Within RPBE, NbW₅ intermetallic (Cmmm, #65) (remark: +2.47 eV and +2.68 eV on other faces) is found to have a RPBE adsorption energy difference E_ads(C) − E_ads(O) of 2.43 eV.